At the DFT (PBEsol) level, a neutral vacancy on the palladium sublattice (site 5 of 5) in Sn3Pd12W (space group P4/mmm, tetragonal) (32-atom cell, from the pure elements) shows an energy of formation of 1.25 eV.
According to DFT (PBEsol), a neutral vacancy on the arsenic sublattice (6-fold site) in TaK7As4 (space group Pmn2_1, orthorhombic) (24-atom cell, from the pure elements) has an energy of formation of 3.14 eV.
At the r2SCAN meta-GGA level, a neutral vacancy on the tin sublattice in SnPtLa (space group P31m, trigonal) (27-atom cell, from the pure elements) shows an energy of formation of 1.88 eV.
According to r2SCAN meta-GGA, a neutral Xe interstitial in Mg2TiGa (space group P4/mmm) (32-atom cell, from the pure elements) has an energy of formation of 8.84 eV.
At the r2SCAN meta-GGA level, a neutral vacancy on the copper sublattice in GaCu2LaGe (space group I4mm, tetragonal) (25-atom cell, from the pure elements) shows an energy of formation of 0.99 eV.
At the r2SCAN meta-GGA level, a neutral indium-on-palladium antisite defect in In2Pd (space group I4/mcm, tetragonal) (24-atom cell, Pd-rich) shows an energy of formation of 2.43 eV.
According to rMS-RPBEl, a neutral argon interstitial in In2NaKI4 (space group P2/m, monoclinic) (32-atom cell, from the pure elements) (remark: doubtful: it includes the strain energy of another functional's geometry) has an energy of formation of 1.02 eV.
At the DFT (PBEsol) level, a neutral indium-on-scandium antisite defect in AlInSc (space group P-6m2, hexagonal) (36-atom cell, from the pure elements) shows an energy of formation of 1.92 eV.
According to PET-OMat-S (machine-learned potential), a neutral vacancy on the tantalum sublattice in CoTa2Ti2 (space group I4/mmm, tetragonal) (25-atom cell, from the pure elements) (remark: doubtful: it relaxed to a cell whose proportions differ from the given one's by over 8%) has an energy of formation of 1.94 eV.
According to HSE06 hybrid DFT, a neutral silver-on-aluminum antisite defect (site 1 of 2) in Al3AgSc4 (space group Pmmm, orthorhombic) (32-atom cell, from the pure elements) (remark: doubtful: it includes the strain energy of another functional's geometry) has an energy of formation of 0.38 eV.
At the r2SCAN+D3(BJ)-ATM level, a neutral native iridium interstitial in Zn2IrY8 (space group P-1, triclinic) (33-atom cell, from the pure elements) (remark: doubtful: it includes the strain energy of another functional's geometry) shows an energy of formation of -1.47 eV.
According to SOGGA, a neutral nitrogen interstitial in WTa3S7Se (space group Cm, monoclinic) (36-atom cell, from the pure elements) (remark: doubtful: it includes the strain energy of another functional's geometry) has an energy of formation of 1.03 eV.
At the SevenNet-l3i5 (machine-learned potential) level, a neutral silver-on-palladium antisite defect (next to 6 Ag, 4 Pd and 2 Sn) in SnAg5Pd6 (space group P2/m, monoclinic) (24-atom cell, from the pure elements) shows an energy of formation of 0.50 eV.
According to DFT (PBEsol), a neutral scandium-on-zinc antisite defect (site 1 of 3) in Zn3Au4Sc (space group P4/mmm, tetragonal) (32-atom cell, from the pure elements) has an energy of formation of -0.27 eV.
According to r2SCAN meta-GGA, a neutral native copper interstitial in SnHgCu2S2Te2 (space group C2, monoclinic) (32-atom cell, from the pure elements) has an energy of formation of 1.27 eV.
At the r2SCAN meta-GGA level, a neutral vacancy on the calcium sublattice in AlZn3Cu4Ca2 (space group P-4m2, tetragonal) (30-atom cell, from the pure elements) shows an energy of formation of 3.10 eV.